According to HSE06, Se on C's site in C (Fd-3m) has a d$_{NN}$(Se–C) at q = +2 of 1.77 Å, a Δr(Se) from the lattice site, q = +2 of 0.00 Å, a d$_{NN}$(Se–C) at q = +1 of 1.78 Å, a Δr(Se) from the lattice site, q = +1 of 0.12 Å, a d$_{NN}$(Se–C) at q = 0 of 1.81 Å and a Δr(Se) from the lattice site, q = 0 of 0.22 Å.